DFT results

Sr₃Ga₃Ge₂TaO₁₄ (P321), V_Ge× defect, simulation box of 46 atoms by r2SCAN+D3(BJ)-ATM → cell spin magnetic moment 2 μ_B, largest single-site spin moment (m_max) 0.979 μ_B
VMn₂Se₃ (Pm), Vac_Se× defect (next to 3 Mn and 1 V), simulation box of 24 atoms by r2SCAN+rVV10 → cell spin magnetic moment 0.001 μ_B, largest single-site spin moment (m_max) 4.076 μ_B
huntite-type LaFe₃B₄O₁₂, S_O defect (site 3 of 3), 8.33% S doping by optB88-vdW (remark: not the ground state) → cell spin magnetic moment 15 μ_B, largest single-site spin moment (m_max) 4.078 μ_B
MgBe2Zn2S5 (R3m), Al substituting for Zn (site 2 of 2), 1 in 6 by r2SCAN+D4 (remark: doubtful) → cell spin magnetic moment 0.000 μ_B, largest single-site spin moment (m_max) 0.000 μ_B
RbGeFBr₂ (P2₁/m), V_Br× defect, simulation box of 40 atoms by DFT-PBEsol → cell spin magnetic moment 1 μ_B
BeZnS2 (I-42d), B replacing Zn, 1 in every 8 substituted by DFT-r2SCAN (remark: doubtful) → cell spin magnetic moment 0.330 μ_B, largest single-site spin moment (m_max) 0.089 μ_B
Ba4Ta2O9 (P63/m), Mn substituting for Ta, 1 in 4 by BEEF-vdW → cell spin magnetic moment 2 μ_B, largest single-site spin moment (m_max) 1.904 μ_B
zinc molybdate (P2/c), Pd_Zn defect, 1 out of 4 by DFT-PBEsol (remark: doubtful: the moment doesn't fit the electron count, so bands are partly filled on this k-mesh) → cell spin magnetic moment 1.781 μ_B, largest single-site spin moment (m_max) 0.909 μ_B